Calculated properties

[HISS] 4H-SiC, Ti-for-Si substitution (TiSi), Si(k) site, total magnetization 0 μ_B (q = 0) and 1 μ_B (q = -1) (remark: such values missed their lab check): spectral width of the emission at T = 0 K (h⁺ capture, initial q = -1) = 0.45 eV